First-principles data

[r2SCAN] BaAgAuS2 [C2/m, No. 12], copper replacing gold (CuAu), 1 in 6: lattice constant a = 5.998 Å, lattice constant b = 14.00 Å, lattice constant c = 5.510 Å, mean distance from the doped site to its 2 nearest neighbours = 2.190 Å, change in volume per atom = -1.038 %